Formula, System, Functional, Remark, Result
"protolysis of Sc(N(CH3)2)3 by HI in the gas phase, giving Sc(N(CH3)2)2I and HN(CH3)2", -, PW6B95-D3(BJ)//ωB97X-D3(BJ), the same calculation in ωB97M-V missed its lab check on transition metals' reaction enthalpies, heat of reaction ΔH at 298 K -125.0 kJ/mol
vapor-phase conversion of Al(CH3)2Cl to Al(CH3CH(CH3)O)(CH3)Cl by protonolysis with CH3CH(CH3)OH (byproduct CH4), -, PBE0-D3(BJ)//ωB97X-D3(BJ), -, heat of reaction ΔH at 298 K -134.6 kJ/mol
metathesis reaction Co(CH2CHCH2)(CO)3 + TiCl4 → CoCl(CO)3 + Ti(CH2CHCH2)Cl3 in the gas phase, -, CCSD(T)//ωB97X-D3(BJ), not checked against measurements; a large T1 diagnostic, heat of reaction ΔH at 298 K 122.8 kJ/mol
vapor-phase abstraction reaction between CuI and SiCl3 that yields a free Cu atom and SiCl3I, -, r2SCAN-D4//ωB97X-D3(BJ), the same calculation in ωB97M-V missed its lab check on transition metals' reaction enthalpies, heat of reaction ΔH at 298 K -16.6 kJ/mol
gas-phase reaction MoH2Cp2 + Si(NH2)(OSiH3)3 → MoH(NH2)Cp2 + SiH(OSiH3)3, second reactant: a molecular model of an amino group on oxide; surface modeled: silicon oxynitride, ωB97M-V//ωB97X-D3(BJ), not checked against measurements, heat of reaction ΔH at 298 K 141.6 kJ/mol; Gibbs free energy of reaction at 100 °C and 1 bar 144.4 kJ/mol; Gibbs free energy of reaction at 200 °C and 1 bar 145.1 kJ/mol; Gibbs free energy of reaction at 300 °C and 1 bar 145.7 kJ/mol; Gibbs free energy of reaction at 400 °C and 1 bar 146.4 kJ/mol
the gas-phase protolysis Ta(CH3)2(OH)Cl2 + H2O → Ta(CH3)(OH)2Cl2 + CH4, -, r2SCAN-D4//ωB97X-D3(BJ), the same calculation in ωB97M-V missed its lab check on transition metals' reaction enthalpies, heat of reaction ΔH at 298 K -155.2 kJ/mol
gas-phase protolysis Nb((CH3)3CN)(N(CH3)2)3 + CH3OH → Nb((CH3)3CN)(N(CH3)2)2(CH3O) + HN(CH3)2, -, ωB97M-V//ωB97X-D3(BJ), this method missed its lab check on transition metals' reaction enthalpies, heat of reaction ΔH at 298 K -57.4 kJ/mol; Gibbs free energy of reaction at 100 °C and 1 bar -64.7 kJ/mol; Gibbs free energy of reaction at 200 °C and 1 bar -66.0 kJ/mol; Gibbs free energy of reaction at 300 °C and 1 bar -67.2 kJ/mol; Gibbs free energy of reaction at 400 °C and 1 bar -68.3 kJ/mol
the gas-phase reaction CHCCHCCO → CHCCCCO + H, -, ωB97M-V//PBE0-D3(BJ), -, ΔH_rxn at 298 K 346.3 kJ/mol
"Ru(CO)3 + H2S → RuH(SH)(CO)3 (gas phase, oxidative addition)", -, PBE0-D3(BJ)//ωB97X-D3(BJ), the same calculation in ωB97M-V missed its lab check on transition metals' reaction enthalpies, heat of reaction ΔH at 298 K -194.0 kJ/mol
bimolecular gas-phase abstraction step O + Si(OCH3)4 → Si(OCH2)(OCH3)3 + OH, -, r2SCAN-D4//ωB97X-D3(BJ), -, heat of reaction ΔH at 298 K -49.2 kJ/mol
the gas-phase protolysis VOCl3 + HCOOH → VO(HCOO)Cl2 + HCl, -, ωB97M-V//ωB97X-D3(BJ), this method missed its lab check on transition metals' reaction enthalpies, heat of reaction ΔH at 298 K 19.9 kJ/mol; Gibbs free energy of reaction at 100 °C and 1 bar 29.1 kJ/mol; Gibbs free energy of reaction at 200 °C and 1 bar 31.4 kJ/mol; Gibbs free energy of reaction at 300 °C and 1 bar 33.7 kJ/mol; Gibbs free energy of reaction at 400 °C and 1 bar 35.8 kJ/mol
the gas-phase reaction Ru(acac)2(CO) + cyclo[NHSiH2NHSiH2] → RuH(cyclo[NSiH2NHSiH2])(acac)2(CO), second reactant: a molecular model of a silazane ring of two Si; surface modeled: silicon nitride; acac: acetylacetonate, ωB97M-V//ωB97X-D3(BJ), "not checked against measurements; the pair has a much lower bound form, so the molecule may stay on the site instead; the product's new H bridges the metal and a ligand's carbon; a structure keeps a stray imaginary mode; a species has a lower, rearranged form; the path may end in a higher isomer of the product", heat of reaction ΔH at 298 K 93.4 kJ/mol; Gibbs free energy of reaction at 100 °C and 1 bar 165.7 kJ/mol; Gibbs free energy of reaction at 200 °C and 1 bar 185.8 kJ/mol; Gibbs free energy of reaction at 300 °C and 1 bar 205.9 kJ/mol; Gibbs free energy of reaction at 400 °C and 1 bar 225.8 kJ/mol
metathesis reaction RuCl4 + SiH(CH3)3 → RuHCl3 + SiCl(CH3)3 in the gas phase, -, PBE0-D3(BJ)//ωB97X-D3(BJ), not checked against measurements; a ground state's spin is unsure, heat of reaction ΔH at 298 K -94.7 kJ/mol
metathesis reaction ZrH3Cl + BH3 → ZrH4 + BH2Cl in the gas phase, -, r2SCAN-D4//ωB97X-D3(BJ), not checked against measurements, heat of reaction ΔH at 298 K 127.5 kJ/mol
vapor-phase conversion of GaF3 to Ga(CH3N(CH3)NH)F2 by protonolysis with (CH3)2NNH2 (byproduct HF), -, PW6B95-D3(BJ)//ωB97X-D3(BJ), -, heat of reaction ΔH at 298 K 25.9 kJ/mol
the gas-phase protolysis MoOCl4 + CH3SH → MoO(CH3S)Cl3 + HCl, -, CCSD(T)//ωB97X-D3(BJ), the same calculation in ωB97M-V missed its lab check on transition metals' reaction enthalpies, heat of reaction ΔH at 298 K -21.3 kJ/mol
gas-phase Ir(Me-amd)(CO)2 + O -> Ir(CH3NC(CH2)NCH3)(CO)2 + OH, "Me-amd: N,N'-dimethylacetamidinate", PW6B95-D3(BJ)//ωB97X-D3(BJ), the same calculation in ωB97M-V missed its lab check on transition metals' reaction enthalpies, heat of reaction ΔH at 298 K -32.2 kJ/mol
metathesis reaction TiH2Br2 + SiH4 → TiH3Br + SiH3Br in the gas phase, -, r2SCAN-D4//ωB97X-D3(BJ), not checked against measurements, heat of reaction ΔH at 298 K 133.9 kJ/mol
the gas-phase abstraction Si(OCH3)4 + Br → Si(OCH2)(OCH3)3 + HBr, -, PBE0-D3(BJ)//ωB97X-D3(BJ), -, heat of reaction ΔH at 298 K 32.8 kJ/mol
protonolysis reaction VCl4(g) + H2O2(g) → V(OOH)Cl3(g) + HCl(g), -, PBE0-D3(BJ)//ωB97X-D3(BJ), the same calculation in ωB97M-V missed its lab check on transition metals' reaction enthalpies, heat of reaction ΔH at 298 K -14.2 kJ/mol
protonolysis reaction W(NH2)F5(g) + NH3(g) → W(NH2)2F4(g) + HF(g), -, r2SCAN-D4//ωB97X-D3(BJ), the same calculation in ωB97M-V missed its lab check on transition metals' reaction enthalpies, heat of reaction ΔH at 298 K 50.0 kJ/mol
reaction ReF6(g) + Si2Cl6(g) → Re(SiCl3)F5(g) + SiCl3F(g), -, ωB97M-V//ωB97X-D3(BJ), not checked against measurements; strong spin-orbit coupling is left out, heat of reaction ΔH at 298 K -89.4 kJ/mol; Gibbs free energy of reaction at 100 °C and 1 bar -96.9 kJ/mol; Gibbs free energy of reaction at 200 °C and 1 bar -99.2 kJ/mol; Gibbs free energy of reaction at 300 °C and 1 bar -101.4 kJ/mol; Gibbs free energy of reaction at 400 °C and 1 bar -103.7 kJ/mol
the gas-phase ligand exchange MoF5 + BCl3 → MoClF4 + BCl2F, -, CCSD(T)//ωB97X-D3(BJ), not checked against measurements, heat of reaction ΔH at 298 K -67.8 kJ/mol
HF oxidative addition to [Ru(dmbd)(CO)2] forming [RuH(dmbd)F(CO)2] in the gas phase, "dmbd: 2,3-dimethylbutadiene", PBE0-D3(BJ)//ωB97X-D3(BJ), the same calculation in ωB97M-V missed its lab check on transition metals' reaction enthalpies, heat of reaction ΔH at 298 K -20.2 kJ/mol
gas-phase protolysis MoO2(acac)2 + HCOOH → MoO2(HCOO)(acac) + Hacac, "Hacac: acetylacetone (enol), acac: acetylacetonate", r2SCAN-D4//ωB97X-D3(BJ), the same calculation in ωB97M-V missed its lab check on transition metals' reaction enthalpies, heat of reaction ΔH at 298 K 19.8 kJ/mol
protonolysis reaction Ti(CH3)Cl3(g) + N2H4(g) → Ti(NH2NH)(CH3)Cl2(g) + HCl(g), -, PW6B95-D3(BJ)//ωB97X-D3(BJ), the same calculation in ωB97M-V missed its lab check on transition metals' reaction enthalpies, heat of reaction ΔH at 298 K 23.9 kJ/mol
formation of Pt(SiCl2CH3)(CH3)(CO)2 from Pt(CH3)2(CO)2 and SiCl2 via gas-phase insertion, -, ωB97M-V//ωB97X-D3(BJ), this method missed its lab check on transition metals' reaction enthalpies, heat of reaction ΔH at 298 K -246.5 kJ/mol; Gibbs free energy of reaction at 100 °C and 1 bar -180.0 kJ/mol; Gibbs free energy of reaction at 200 °C and 1 bar -161.9 kJ/mol; Gibbs free energy of reaction at 300 °C and 1 bar -144.0 kJ/mol; Gibbs free energy of reaction at 400 °C and 1 bar -126.2 kJ/mol
the gas-phase ligand exchange Mo(CH2CHCH2)4 + Al(CH3)3 → Mo(CH2CHCH2)3(CH3) + Al(CH2CHCH2)(CH3)2, -, PBE0-D3(BJ)//ωB97X-D3(BJ), not checked against measurements, heat of reaction ΔH at 298 K 69.6 kJ/mol
"RuOF4 + H2S → Ru(OH)(SH)F4 (addition, gas phase)", -, PBE0-D3(BJ)//ωB97X-D3(BJ), not checked against measurements; spin-contaminated, heat of reaction ΔH at 298 K -53.3 kJ/mol
protonolysis reaction WO2Cl2(g) + PH3(g) → WO2(PH2)Cl(g) + HCl(g), -, r2SCAN-D4//ωB97X-D3(BJ), the same calculation in ωB97M-V missed its lab check on transition metals' reaction enthalpies, heat of reaction ΔH at 298 K 84.8 kJ/mol
the gas-phase abstraction Al(CH3CH(CH3)O)(CH3)2 + Br → Al(CH3CH(CH2)O)(CH3)2 + HBr, -, PW6B95-D3(BJ)//ωB97X-D3(BJ), -, heat of reaction ΔH at 298 K 63.7 kJ/mol
metathesis reaction Co(CH2CHCH2)(CO)3 + AlI3 → CoI(CO)3 + Al(CH2CHCH2)I2 in the gas phase, -, r2SCAN-D4//ωB97X-D3(BJ), not checked against measurements, heat of reaction ΔH at 298 K 91.9 kJ/mol